[rev-vdW-DF2//r²SCAN+rVV10] SiH2(NEt2)2 adsorbed on α-cristobalite SiO2(101) with 4.9 single silanols per nm², intact molecule, surface coverage 0.61 nm^-2 (remark: the same calculation in r2SCAN+rVV10 missed its lab check): adsorption energy E_ads (negative = exothermic) = -0.94 eV
[HSE06-D3//r²SCAN+rVV10] MoCl5 on a Si(100)-(2×1) slab whose dimer atoms each carry one Cl, intact molecule, surface coverage 0.85 nm^-2 (remark: not checked against measurements): adsorption energy E_ads (negative = exothermic) = -0.52 eV
[r²SCAN+rVV10] adsorption system of CH2F2 on hydroxylated Al2O3(0001) (α phase), 15.3 bridging OH nm^-2, intact molecule, surface coverage 0.73 nm^-2 (remark: not checked against measurements): adsorption energy E_ads (negative = exothermic) = -0.38 eV